First-principles data

Formula, Case, Theory, Remark, Result
Si3Ge (P-4m2) with Te on 2.08% of the Si sites (7.5×10²⁰ cm⁻³), "ordered alloy, periodic array of neutral dopants, site beside 2 Si and 2 Ge, at the undoped r2SCAN lattice, site symmetry mm2, no spin-orbit coupling", DFT (r2SCAN), "the same calculation in HSE06 missed its lab check; another form is close in energy, and other methods may prefer it", "m*_opt (undoped host, rigid bands, same electron concentration) 0.461 m₀; unscreened plasma energy of the undoped host in the rigid-band approximation at the same electron concentration 2.12 eV"
P-4m2 phase of Si3Ge with antimony substituted for 2.08% of its silicon atoms (7.5×10²⁰ dopants per cm³), "ordered alloy, periodic array of neutral dopants, site beside 2 Si and 2 Ge, at the undoped r2SCAN lattice, site symmetry mm2, no spin-orbit coupling", LAK on r2SCAN geometries, "the same calculation in HSE06 missed its lab check; another form is close in energy, and other methods may prefer it; the sampled k-points may miss some valleys", "electron effective mass from the plasma frequency (undoped host in jellium, same n) 0.456 m₀; unscreened plasma frequency of the undoped host with the same number of electrons in a jellium background 1.51 eV"
2H-phase WSe2 (P63/mmc) with 2% V-for-W substitution (dopant concentration 3.2×10²⁰ cm⁻³), "periodically doped bulk layered solid, neutral dopants, cell held at the pristine r2SCAN+rVV10 size and shape, no spin-orbit interaction", r2SCAN on r2SCAN+rVV10 geometries, the same calculation in HSE06 missed its lab check; the sampled k-points may miss some valleys, optical mass of the pristine host at the same hole density with compensating jellium 0.858 m₀; unscreened free-carrier plasma energy of the dopant-free host under p-type jellium doping to the same carrier concentration 0.720 eV
2H-WSe2 (space group P63/mmc) doped with 2.0×10²¹ cm⁻³ arsenic occupying 6.25% of the selenium sites, "periodically doped bulk layered solid, neutral dopants, cell held at the pristine r2SCAN+rVV10 size and shape, no spin-orbit interaction", TASK on r2SCAN+rVV10 geometries, the same calculation in HSE06 missed its lab check, rigid-band optical mass of the undoped host at the same hole density 0.867 m₀; unscreened plasmon energy of the undoped host at matched hole density in the rigid-band approximation (RBA) 1.79 eV
"Ga-doped Si (Fd-3m, 3.12 at.% substitutional Ga, 1.5×10²¹ cm⁻³)", "non-SOC calculation, ordered array of neutral impurities, host at its undoped r2SCAN lattice constants", HSE06 on r2SCAN geometries, this method missed its lab check, rigid-band optical mass of the undoped host at the same hole density 0.394 m₀; unscreened plasmon energy of the undoped host at matched hole density in the rigid-band approximation (RBA) 2.33 eV
heavily As-doped 4H-SiC (P6_3mc) with 2.08% substitution on the Si sublattice (1.0×10²¹ cm⁻³), "neutral impurity under periodic boundary conditions, cubic-like (k) site surrounded by 4 C, site-symmetry group 3m, cell held at the undoped r2SCAN lattice, without spin-orbit coupling", HSE06 on r2SCAN geometries, "this method missed its lab check; another form is close in energy, and other methods may prefer it", "m*_opt (undoped host, rigid bands, same electron concentration) 0.421 m₀; unscreened plasma energy of the undoped host in the rigid-band approximation at the same electron concentration 1.82 eV"
SiGe (space group F-43m) doped with 8.7×10²⁰ cm⁻³ Ga occupying 3.7% of the Ge sublattice, "ordered alloy, neutral dopants in a periodic supercell, undoped r2SCAN lattice parameters, without SOC", LAK on r2SCAN geometries, the same calculation in HSE06 missed its lab check, rigid-band optical mass of the undoped host at the same hole density 0.342 m₀; unscreened plasmon energy of the undoped host at matched hole density in the rigid-band approximation (RBA) 1.87 eV
3C polytype of SiC (F-43m) in which antimony substitutes for 0.926% of the silicon atoms (4.5×10²⁰ dopants per cm³), "non-SOC calculation, ordered array of neutral impurities, host at its undoped r2SCAN lattice constants", DFT (r2SCAN), the same calculation in HSE06 missed its lab check, "m*_opt (undoped host, rigid bands, same electron concentration) 0.327 m₀; unscreened plasma energy of the undoped host in the rigid-band approximation at the same electron concentration 1.38 eV"
P63mc 4H-SiC with 1.56% substitution of C by N (7.6×10²⁰ cm⁻³), "neutral impurity under periodic boundary conditions, cubic-like (k) site surrounded by 4 Si, site-symmetry group 3m, cell held at the undoped r2SCAN lattice, without spin-orbit coupling", HSE06 on r2SCAN geometries, "this method missed its lab check; another form is close in energy, and other methods may prefer it", "m*_opt (undoped host, rigid bands, same electron concentration) 0.412 m₀; unscreened plasma energy of the undoped host in the rigid-band approximation at the same electron concentration 1.59 eV"
tantalum-doped 2H-MoSe2 (P63/mmc) at a doping level of 3.2×10²⁰ atoms/cm³ (2% Mo-site substitution), "periodically doped bulk layered solid, neutral dopants, cell held at the pristine r2SCAN+rVV10 size and shape, no spin-orbit interaction", TASK on r2SCAN+rVV10 geometries, the same calculation in HSE06 missed its lab check, rigid-band optical mass of the undoped host at the same hole density 0.909 m₀; unscreened plasmon energy of the undoped host at matched hole density in the rigid-band approximation (RBA) 0.700 eV
crystalline silicon (Fd-3m) with 9.2×10²⁰ cm⁻³ of bismuth impurities occupying 1.85% of the lattice sites, "non-SOC calculation, ordered array of neutral impurities, host at its undoped r2SCAN lattice constants", DFT (r2SCAN), the same calculation in HSE06 missed its lab check, "m*_opt (undoped host, rigid bands, same electron concentration) 0.363 m₀; unscreened plasma energy of the undoped host in the rigid-band approximation at the same electron concentration 1.87 eV"
niobium-doped 2H-MoSe2 (P63/mmc) at a doping level of 6.7×10²⁰ atoms/cm³ (4.17% Mo-site substitution), "periodically doped bulk layered solid, neutral dopants, cell held at the pristine r2SCAN+rVV10 size and shape, no spin-orbit interaction", LAK on r2SCAN+rVV10 geometries, the same calculation in HSE06 missed its lab check, rigid-band optical mass of the undoped host at the same hole density 0.992 m₀; unscreened plasmon energy of the undoped host at matched hole density in the rigid-band approximation (RBA) 0.967 eV